DFT results

Task: estimate the r2SCAN ΔSCF on r2SCAN+rVV10 geometries result for a Hf atom (in Cl3Hf; bonded to 3 Cl, and to 2 F and O of the surface) of reacted HfCl4 (split into Cl3Hf (on F and O) and Cl (on Al)) on amorphous Al2O3 with 7.2 F per nm² (coverage 0.90 per nm²) (remark: its lab check passed, but had no case like this; one small patch, and a learned potential made the glass; the surface is metastable, as it has a lower form; its calibration, in a metal, may not carry over; other products may be lower; less sure for a transition metal in a compound).
Answer: Hf 4f7/2 XPS peak position on a binding-energy scale zeroed at the adsorbate-free surface's vacuum level and calibrated with one measured line 23.99 eV

Task: estimate the HSE06 hybrid DFT result for the Mo_i defect in indium monophosphide (InP) (remark: a lower state may be missing; less sure for a partly filled d or f shell; a charge may not be stable; this method missed its lab check).
Answer: (3+/2+) thermodynamic transition level above the valence band edge 0.18 eV and (3+/2+) thermodynamic transition level below the conduction band edge 1.24 eV

Task: estimate the B2GP-PLYP-D3(BJ)//ωB97X-D3(BJ) result for the gas-phase dissociative electron attachment e⁻ + SiMe(OEt)2 → Si(OEt)2⁻ + CH3 (remark: not checked against measurements).
Answer: thermochemical reaction threshold ΔE(0 K) 1.95 eV

Q: What does HSE06 hybrid DFT give for Hf_ad on free-standing ML 2H-WSe2 (remark: the same atoms are lower as another defect; such sites, shapes and spins missed their lab check)?
A: The net spin polarization N_↑ − N_↓ in the +2 charge state is 2 μB, the nearest-neighbor Hf–Se distance in charge state +2 is 2.57 Å, the height of hafnium above the surface atomic plane of the 2D layer (charge state +2) is 1.65 Å, the QB(Hf) at q = +2 is 1.41 e, the net spin polarization N_↑ − N_↓ in the +1 charge state is 3 μB and the nearest-neighbor Hf–Se distance in charge state +1 is 2.65 Å.

Q: What does ωB97X-D3(BJ) give for gaseous BiI2 (name: bismuth diiodide)?
A: The Bi(center)–I(ligand) distance is 2.723 Å and the bond angle ∠(I–Bi–I) is 99 °.

Q: What does rev-vdW-DF2//r2SCAN+rVV10 give for the reaction Hf* + 4 Cl* + 2 Htfac(g) → Hf vacancy + HfCl2(tfac)2(g) + 2 HCl(g) (tfac = trifluoroacetylacetonate) at a top Hf atom (originally bonded to 4 O and 3 Cl) on chlorinated m-HfO2(-111), Cl areal density 9.2 × 10¹⁴ cm⁻² (1.31 nm² supercell) (remark: r2SCAN+rVV10 missed its lab check on which materials etch; includes the strain of a crowded layer; may include a rearrangement of the surface)?
A: The energy change of the overall reaction per etched atom is 0.07 eV.

Task: estimate the r2SCAN+rVV10 result for a shorted capacitor of wurtzite Al0.67Sc0.33N (0001) between Pt(111) electrodes (8 cation planes thick, ordered alloy with zigzag chains of the rarer cation, at -1% biaxial strain, fcc Pt strained to fit the film, abrupt single-domain model, at the interface that the polarization points toward) (remark: not checked against measurements).
Answer: area-normalised count of contacts from film aluminum to electrode platinum 7.4 per nm², d_min(Al_film–Pt_electrode) 2.51 Å, average Al(film)–Pt(electrode) contact distance 2.54 Å, area-normalised count of contacts from film scandium to electrode platinum 14.8 per nm², d_min(Sc_film–Pt_electrode) 2.71 Å and average Sc(film)–Pt(electrode) contact distance 3.11 Å

Task: estimate the ωB97M-V/C-PCM//B3LYP-D4 result for NH3 + Si(OH)(NH2)2(NHSiH3) → SiH3(NH2) + Si(OH)(NH2)3 (in water) (solutes in molecular (undissociated) form, 1 M in pure water, implicit solvation only) (remark: checked against only a few measurements).
Answer: ΔG_rxn at 25 °C 12.5 kJ mol⁻¹

Task: estimate the r2SCAN meta-GGA result for a-In-Ga-O (In:Ga = 1:5) containing an O_i defect (at a site where it rests at charge 0 as a peroxide ion, with O bonded to Ga at 1.96 Å, Ga at 1.98 Å, and O bonded to In at 2.06 Å, In at 2.26 Å, Fermi level at the conduction band minimum, against ½O2) (remark: a learned potential made the glass; not checked against measurements, and a related check on crystals missed; one site in one model).
Answer: charged-state formation energy (q = 0) 0.97 eV and charged-state formation energy (q = -2) -1.41 eV

Task: estimate the DFT (PBEsol) result for the band of the Si-H stretch of SiH bonded to three Si (one mode per cell) at the reacting site after the step SnH4(g) → SnH3* + H* (at the two atoms of one dimer (bare Si and bare Si)) on Si(001)-2×1 surface without adsorbates (2.4 nm² surface cell) (remark: the product may have lower forms).
Answer: mean bond length ⟨r⟩ of the stretching bonds 1.508 Å

Task: estimate the HSE06 hybrid DFT result for the P_Ge–V_Si pair in zincblende SiGe (F-43m) (an ordered alloy, charge 0, spin 1/2, about Cs symmetry, nucleus: Ge with 3 Si at 2.41 to 2.50 Å, 3.64 Å from the atom with the most spin, mean of 2 alike) (remark: rough, as it's sensitive to the k-mesh; the isotropic part lacks core polarization).
Answer: ⁷³Ge A-tensor principal component with the smallest absolute value -23.2 MHz, ⁷³Ge hyperfine principal value A2 (ordered by magnitude) -24.0 MHz and principal component of A(⁷³Ge) with the largest absolute value -27.6 MHz

Q: What does LAK on r2SCAN geometries give for an O atom (bonded to 1 Ga and 2 Zn; to 2 Ga and 2 Zn without the defect; 3.92 Å from the defect) at an O vacancy holding one H (charge -1; as H on metal; the missing O was bonded to 1 In, 2 Ga and 1 Zn; nearest metals Ga at 1.8 Å, Ga at 2.1 Å, In at 2.3 Å, Zn at 2.4 Å and In at 3.7 Å) in InGaZnO4 in the amorphous phase (remark: such values missed their lab check; a learned potential made the glass; metals trap two of the electrons, and in HSE06 such forms are almost never as stable as charge +1)?
A: The ¹⁷O quadrupole coupling constant (C_Q) is 3.52 MHz.

Task: estimate the B2GP-PLYP-D3(BJ)//ωB97X-D3(BJ) result for the gas-phase dissociative electron attachment e⁻ + Nb(SH)2 → Nb(SH) + SH⁻ (remark: not checked against measurements).
Answer: thermochemical reaction threshold ΔE(0 K) 1.60 eV

Task: estimate the harmonic transition-state theory on optB88-vdW//rev-vdW-DF2 result for the surface reaction MoO2(NH2)Br2(ads) → MoO2(HBr)(NH)Br(ads) on Mo/N-terminated β-Mo2N(001) (remark: the same calculation in rev-vdW-DF2 missed its lab check on barriers).
Answer: log10 k_fwd (s⁻¹) at 200 °C -1.7, log10 k_fwd (s⁻¹) at 300 °C 0.9, log10 k_fwd (s⁻¹) at 400 °C 2.8 and lg(k_rev/s⁻¹) at 300 °C 12.4

Task: estimate the ωB97M-V//PBE0-D3(BJ) result for the gas-phase reaction ZnMe(nBu) → ZnHMe + C4H8 (C4H8: 1-butene) (remark: not checked against measurements).
Answer: ΔrH(298 K) 92.2 kJ mol⁻¹, ΔG_rxn at 298 K and 1 bar 52 kJ mol⁻¹, ΔG_rxn at 500 K and 1 bar 22 kJ mol⁻¹ and ΔG_rxn at 700 K and 1 bar -9 kJ mol⁻¹

Q: What does r2SCAN+rVV10//rev-vdW-DF2 give for the reaction WCl6(g) + 5 SiH2Cl2(g) → WSi2(s) + 3 SiCl2(g) + 10 HCl(g) (remark: this method missed its lab check, putting depositions too far uphill)?
A: The ΔEel for the reaction is 8.37 eV, the Gibbs free energy of reaction at 200 °C and 1 bar partial pressure of each gas is 3.45 eV, the Gibbs free energy of reaction at 300 °C and 1 bar partial pressure of each gas is 2.50 eV and the Gibbs free energy of reaction at 400 °C and 1 bar partial pressure of each gas is 1.55 eV.